Compound & Symmetry & System & Functional & Remark & Result \\
\hline
SiC & P63mc & interstitial C at the Si core of the basal 90° Shockley partial, 4H polytype, Burgers vector 1/3⟨1-100⟩, line along ⟨11-20⟩, glide plane (0001), core structure: glide set, with the single-period reconstruction, one defect per 12.3 Å of line & DFT-r2SCAN & - & distance of the lowest-energy site from the dislocation core centre, charge state 0 0.8 angstrom; percentage excess in Voronoi volume, in the pristine core, at its preferred site in charge state 0 4.2 % \\
Ag (metallic silver) & Fm-3m & free-standing (111) slab, 1.19 nm thick,, 5-atomic-layer slab, ordered N adsorption on the top side at a coverage of 6.9 × 10¹⁴ atoms/cm², conduction along [1-21] at 300 K & PBEsol on rescaled r²SCAN geometries & not checked against measurements; functionals differ widely on its moments & ballistic electrical conductance per unit transverse length 9.47 G₀/nm; Sharvin conductance per unit cross section G_Sh/A 0.627 ×10¹⁵ S/m²; (G_bal/A)/(G_bal/A)_bulk 0.708; electrical conductivity normalized to the bulk value for the same constant relaxation time 0.388; ballistic conductance normalised by that of the bare film for the same transport direction 0.725 \\
β-Si3N4(0001) with 6.0 F and 6.0 NH per nm² & - & ligand transfer F* + In(CH3)3 → CH3* + InF(CH3)2, which hands CH3 to a top Si atom (originally bonded to 3 N and 1 F), 1.50 nm² cell & transition-state theory on rev-vdW-DF2//r²SCAN+rVV10 & r2SCAN+rVV10 missed its lab check on barriers; a higher saddle may lie on the way & log10 of the rate of passing over the activation barrier in s⁻¹ per available site, gas reactant at 1 Torr, 150 °C -17.8; log10 of the rate of passing over the activation barrier in s⁻¹ per available site, gas reactant at 1 Torr, 250 °C -14.7; log10 of the rate of passing over the activation barrier in s⁻¹ per available site, gas reactant at 1 Torr, 350 °C -12.5; log10 of the rate constant (s⁻¹) from the adsorbed state at 150 °C -10.1; log10 of the rate constant (s⁻¹) from the adsorbed state at 250 °C -6.1; log10 of the rate constant (s⁻¹) from the adsorbed state at 350 °C -3.3 \\
CuAu-I ordered In0.5Ga0.5As & - & (C_As–Te_As) defect complex, In and Ga in alternate (001) planes (the real alloy is mostly random), charge 0, Cs symmetry, local vibrational mode: the highest of 3, mainly a stretch of Ga-C & HSE06 at r²SCAN's lattice & - & harmonic wavenumber for a supercell of 64 lattice sites with single-k-point sampling 589 1/cm \\
a-In–Ga–Zn–O with cation ratio In:Ga:Zn = 1:1:2 & - & O atom (of a hydroxyl; neighbours Zn at 2.04 Å (which has 4 O), Zn at 2.07 Å (4 O), In at 2.36 Å (5 O); H at 0.966 Å; 0.97 Å from the defect) at an O vacancy holding two H (charge +2; as one H on metal and a hydroxyl; the missing O was bonded to 1 In, 1 Ga and 2 Zn; nearest metals Zn at 2.0 Å, Zn at 2.0 Å, In at 2.2 Å, Ga at 2.4 Å and Zn at 3.4 Å) & DFT-r2SCAN & not checked against measurements; a learned potential made the glass; without the cell's charged background, about 0.2 eV higher per unit of positive charge; with the core hole its sign may differ & O 1s binding energy shift without final-state effects, relative to the O average in the defect-free film 1.23 eV; O 1s binding energy shift without final-state effects, relative to the same atom in the absence of the defect 1.99 eV \\
MgO (magnesium monoxide) & - & (Ga_Mg–Li_Mg) defect complex, ground-state structure at each charge state q & DFT-HSE06 & the pair may not be bound; not checked against measurements & ΔE_form at ε_vol = -1.5% (hydrostatic), q = -2, E_F at VBM 255 meV; ΔE_form at ε_vol = +1.5% (hydrostatic), q = -2, E_F at VBM -253 meV; change in defect formation energy at -2% biaxial strain in the (001) plane, most favorable orientation, charge state -2, Fermi level at the VBM 347 meV; change in defect formation energy at +2% biaxial strain in the (001) plane, most favorable orientation, charge state -2, Fermi level at the VBM -528 meV; formation enthalpy change of the defect in charge state -2 with uniaxial loading along [110] to -1% strain, preferred orientation, Fermi energy at the valence-band edge 33 meV; formation enthalpy change of the defect in charge state -2 with uniaxial loading along [110] to +1% strain, preferred orientation, Fermi energy at the valence-band edge -213 meV \\
amorphous Ga2O3 & - & O atom (neighbours Ga at 1.81 Å (which has 4 O), Ga at 1.82 Å (5 O), Ga at 2.09 Å (6 O)), pristine, quenched model 8, 1 eV broadening, energies calibrated against the measured ZnO peak & r²SCAN with a full core hole & not checked against measurements; a learned potential made the glass & O K-edge absorption cross section at the 1st of 3 peaks 1.12 Mb; σ_abs at O K-edge peak 2 of 3 0.69 Mb; σ_abs at the 3rd of 3 O K-edge peaks 0.66 Mb \\
bare TiC(100) surface & - & ordered monolayer of the carboxylic acid C13H26O2 (R-COOH → RCOO* + ½ H2, R = dodecyl), 3.57 molecules per square nanometre, with 1 in the computational cell & BEEF-vdW on rev-vdW-DF2 geometries & not checked against measurements & average reaction energy per adsorbate (uncoated surface and gas as reference, negative = favourable) -1.66 eV; substrate work function before coating 4.66 eV \\